Formula	Symmetry	Theory	Result
Y2RuZn4	P4/nmm	r2SCAN	magnitude of e²qQ/h at the Zn site 14.4 MHz; frequency of the uppermost Zn NQR line 4.04 MHz
BaBi2O4	R-3m	r2SCAN+rVV10	magnitude of e²qQ/h at the Bi site 795 MHz; frequency of the uppermost Bi NQR line 132 MHz
Pd5Zn2Al	I4/mmm	r2SCAN	magnitude of e²qQ/h at the Al site 1.20 MHz; frequency of the uppermost Al NQR line 0.361 MHz
ZrV2P	Cmcm	r2SCAN	magnitude of e²qQ/h at the V site 3.33 MHz; frequency of the uppermost V NQR line 0.662 MHz; phosphorus electric field gradient (V_zz) 0.63 ×10²¹ V/m²; η of the EFG at P 0.54
PbCdGeO5	C2/c	r2SCAN	magnitude of e²qQ/h at the Ge site 14.2 MHz; frequency of the uppermost Ge NQR line 2.20 MHz
CaLaPd8B2	P6/mmm	r2SCAN	magnitude of e²qQ/h at the La site 58.2 MHz; frequency of the uppermost La NQR line 12.5 MHz; boron electric field gradient (V_zz) -0.64 ×10²¹ V/m²; η of the EFG at B 0.00; magnitude of e²qQ/h at the B site 0.627 MHz; frequency of the uppermost B NQR line 0.314 MHz
LaSc2Au3	P4/mmm	r2SCAN	magnitude of e²qQ/h at the Sc site 6.71 MHz; frequency of the uppermost Sc NQR line 1.44 MHz
CsLiCoI4	P2_1/m	r2SCAN+U+rVV10	magnitude of e²qQ/h at the Li site 0.0077 MHz; frequency of the uppermost Li NQR line 0.0044 MHz; cobalt electric field gradient (V_zz) -0.58 ×10²¹ V/m²; η of the EFG at Co 0.27; magnitude of e²qQ/h at the Co site 5.90 MHz; frequency of the uppermost Co NQR line 1.26 MHz